| crystal | space group | system | experiment | theory | remark | result |
|---|---|---|---|---|---|---|
| hexagonal Ti2PdC | P63/mmc | - | - | r2SCAN | - | bulk modulus 182 GPa |
| monoclinic AgZn2GaTe4 | Cm | - | - | r2SCAN+rVV10 | - | lattice thermal conductivity in its best direction at 300 K by the Boltzmann equation in r2SCAN 3.02 W/(m K) |
| CdGeP2 chalcopyrite | - | - | electronic permittivity = 9.85 (chalcopyrite) | HSEsol | - | electronic permittivity 9.98; lowest optical vibration at Γ 67 cm⁻¹; highest vibration at Γ, with the longitudinal shift 414 cm⁻¹ |
| Ti5CN4 | C2/m | (101) surface | - | r2SCAN | - | surface energy 1.59 J/m² |
| cubic Mg2Si | - | - | - | a photodiode's simulation (drift-diffusion, with HSE06's gap and carriers and r2SCAN's spectrum) | for evenly absorbed light, since the calculation absorbs none | photodiode bandwidth 38.16 GHz; saturation current density 14612.6 A/cm² |
| spinel ZnFe2O4 | Fd-3m | - | - | r2SCAN, with a whole hole | - | cross-section at the first peak of the O K edge with a whole hole 0.374 Mb; first peak of the O K edge with a whole hole 529.9 eV; first inflection of the O K edge with a whole hole 529.4 eV; tallest peak of the O K edge with a whole hole 540.3 eV |
| cubic ordered Mg0.25Hg0.75Te | P-43m | - | - | HSE06 | - | calculated least direct gap 0.70 eV |
| monoclinic Cu5Sn2Te7 | C2 | - | - | r2SCAN+rVV10 | - | ratio of the second-greatest to the greatest of the three principal plasma energies 1; share of sunlight that a flat surface absorbs 66 %; transmittance of daylight through a film 200 nm thick 0.00 %; plasmonic quality −ε1/ε2 at 555 nm 0.00; reflectance at 555 nm 29 %; contrast of the reflectance between polarisations at 555 nm 0 points |
| Na3SbS3 | P213 | - | - | r2SCAN+rVV10 | - | formation energy -1.04 eV per atom |
| MgCo2O4 | Fd-3m | - | - | r2SCAN+U | - | shear modulus 86 GPa; Young's modulus 228 GPa |
| tetragonal Y5CdTe4(110) surface | I4/m | - | - | r2SCAN+rVV10 | - | work function 3.12 eV |
| orthorhombic NaGe2N3 | Cmc21 | wavelength: 355, thickness: 2000, diameter: 50, bias: 3, gap: HSE06, bands: semilocal | - | HSE06, with r2SCAN's spin-orbit correction | - | calculated band gap in the photodiode 4.04 eV |
| hexagonal PrZn5 | P6/mmm | - | - | r2SCAN | 4f moments left out | magnetic moment 0.00 μB per atom |
| tetragonal VTe4 | P4/mcc | - | - | r2SCAN+rVV10, at 300 K with vibrations | - | volume at 300 K with vibrations by r2SCAN 29.71 Å³ per atom |
| monoclinic Sc3SbSe2 | C2/c | - | - | r2SCAN+rVV10 | - | volume 21.8 Å³ per atom |
| monoclinic CsPN2 | C2/c | - | - | perturbation theory (r2SCAN) | - | electronic permittivity, as AMSET was given it 3.1 |